Simulation summary

## ordered Si0.5Sn0.5 (P63mc)
PW91 results
S-wave velocity of the polycrystalline material: 2.902 km s⁻¹
θD from the mean sound velocity: 314.1 K

## Al1 Na1 S1 Se1 (R3m)
LDA results
remark: doubtful
directional harmonic mean hole mass ⟨1/mh*⟩⁻¹: 0.883 mₑ

## HgZn3S4 (P3m1)
GGA-PBE results
shear modulus (VRH average): 26.31 GPa
VRH-averaged elastic modulus E: 69.26 GPa
second-order elastic constant C11: 95.53 GPa
second-order elastic constant C12: 46.16 GPa
second-order elastic constant C13: 39.47 GPa

## La1 O6 Ru1 Ti2 (Cm)
GGA-PBE results
computed band gap Eg: 0.00 eV

## Hf2 S6 Zr1 (P-3m1)
r²SCAN results
computed smallest direct gap: 1.835 eV

## Co6 Ge6 Sc1 (P6/mmm)
GGA-PBE results
formation energy: -0.35 eV/atom

## Mg1 O5 Si1 Sn1 (Amm2), +2.4% uniaxial strain along [001]
GGA-PBEsol results
CBM effective mass: 0.35 mₑ

## Fe5 Ni1 O8 (R-3m), +1% biaxial strain in the (0001) plane
GGA-PBE results
remark: not the ground state
computed band gap Eg: 0.00 eV

## ordered W0.25Mo0.75S2 (Imm2), -1% biaxial strain in the (010) plane
PBE+D3(BJ) results
volume per atom: 17.0 Å³ per atom

## Mo1 N2 Zr1 (R-3m)
r²SCAN results
volume per atom: 11.1 Å³ per atom

## O8 Sc2 Ta1 V1 (I-4), -1.5% biaxial strain in the (001) plane
r²SCAN+rVV10 results
volume per atom: 10.4 Å³ per atom

## hafnium oxide (P42/nmc), at 5 GPa
GGA-PBE results
lowest q = 0 optical phonon frequency ν_opt (minus sign if imaginary): 86.13 cm^-1
mean high-frequency relative permittivity: 5.050
measured: HfO2 (phase not stated) at ambient pressure: electronic permittivity = 4 (from refractive index squared)

## spinel zinc indate, -1% uniaxial strain along [110]
GGA-PBEsol results
remark: doubtful
directional harmonic mean hole mass ⟨1/mh*⟩⁻¹: 1.566 mₑ

## Pt1 Tl2 (I4/mcm)
GGA-PBE results
formation energy: -0.06 eV/atom

## Ni4Bi3Sb (P-6m2)
WC results
average DOS within approximately ±0.4 eV of the Fermi level: 0.601 states/eV per atom

## C5 Nb3 W3 (Cm), +0.8% uniaxial strain along [100]
GGA-PBE results
a: 5.454 angstrom
unit-cell edge length b: 9.417 angstrom
lattice parameter c: 5.377 angstrom
ρ_calc: 11.40 g cm⁻³
average distance from each atom to its closest neighbor: 2.121 angstrom
minimum distance from W to its nearest neighbors: 2.059 angstrom